formula	system	theory	remark	Al-N distance in the transition state (breaking bond) [Å]	magnitude of the transition state's imaginary frequency (rigid slab) [cm-1]	net Bader charge on the adsorbate in the transition state [e]	zero-point correction to the forward barrier [eV]
reaction Al(N(CH3)2)(dmap)* → Al(N(CH3)2)* + dmap* on Al/Cu-terminated θ-CuAl2(101)	dmap: 1-dimethylamino-2-propoxide	rev-vdW-DF2	DFT didn't follow the whole path	3.09	49	-0.32	-0.08